Simulation summary

tetragonal Zr-Ni compound Zr9Ni11 [I4/m, no. 87] by DFT (r2SCAN) -> average Bader volume of Zr 14.0 Å^3, average Bader volume of Ni 17.4 Å^3
tetragonal Sc-Ti-Cu compound Sc5TiCu4 [P4/mmm, no. 123] by DFT (r2SCAN) -> net magnetic moment μ 0.00 μ_B/atom
monoclinic Re2SbO6 [C2/c, no. 15] by DFT (r2SCAN) -> maximum ρλ over the transport axes 366 ×10⁻¹⁶ Ω m²
orthorhombic K2CuCrSe4 (potassium copper chromium selenide) [Fddd, no. 70] by r2SCAN+rVV10 -> ΔEf -0.84 eV per atom